## pristine (100) surface of TiN, GaCl3 adsorbed on a full inhibitor layer of aniline (bound by aniline → C6H6N* + ½ H2; 4.5 per nm²), less one molecule per cell,, slab cell with a surface area of 1.78 nm²
transition-state theory on rev-vdW-DF2//r2SCAN+rVV10 results
remark: not checked against measurements; with estimated vibrations
molecular desorption activation energy from the local Arrhenius slope at 250 °C: 1.48 eV
common logarithm of k_des in s⁻¹ for the molecularly adsorbed species leaving intact at 150 °C: -0.1
common logarithm of k_des in s⁻¹ for the molecularly adsorbed species leaving intact at 250 °C: 3.2
common logarithm of k_des in s⁻¹ for the molecularly adsorbed species leaving intact at 350 °C: 5.5

## Cu(100), with half a layer of Cl in fourfold hollows (c(2×2)), reaction MoO2Cl2 → MoOCl2* + O*, 1.01 nm² cell, gas at 10 Pa
transition-state theory on rev-vdW-DF2//r2SCAN+rVV10 results
remark: this method missed its lab check on sticking probabilities; the product can fall back, so it assumes a further step that takes 1 s; with estimated vibrations
log10(r_net / s⁻¹) per site at 150 °C, competing reactions neglected: -34.4
log10(r_net / s⁻¹) per site at 250 °C, competing reactions neglected: -30.2
log10(r_net / s⁻¹) per site at 350 °C, competing reactions neglected: -27.3
log10(r_net / s⁻¹) per site at 450 °C, competing reactions neglected: -25.2

## surface-hydroxylated (-111)-oriented monoclinic HfO2 carrying 2.3 terminally bound and 2.3 bridged OH per nm², reaction O-H* + RuCp2 → O-Ru(C5H5)* + CpH (RuCp2 = bis(cyclopentadienyl)ruthenium), slab cell with a surface area of 1.31 nm²
HSE06-D3(BJ)//r2SCAN+rVV10 results
remark: r2SCAN+rVV10 missed its lab check on barriers; the reference surface relaxed to a lower form
ΔE‡ (from the adsorbed state): 2.11 eV
transition-state level, with the zero of energy at the separated reactants: 1.15 eV

## Ru(0001) (clean surface), triisobutylaluminium adsorbed on a full inhibitor layer of aniline (bound by aniline → C6H6N* + ½ H2; 1.9 per nm²), less one molecule per cell,, slab cell with a surface area of 1.57 nm²
r2SCAN+rVV10 results
d(Al_ads–Ru_surf), shortest: 2.60 Å
precursor Al height above the top non-hydrogen atom of the undisturbed layer: 0.0 Å